Simulation summary

r2SCAN+rVV10 run on EtNH2 adsorbed on bare NiSi(010), in the setting Pnma, whose b is the shortest axis, adsorbed without dissociation, 0.89/nm² (remark: the thin slab distorts; the surface is metastable, as it has a lower form) finished: length of the shortest adsorbate-to-surface N-Si bond = 1.93 angstrom, largest Δr(C–N) upon adsorption = 0.031 angstrom, largest Δr(N–H) upon adsorption = 0.013 angstrom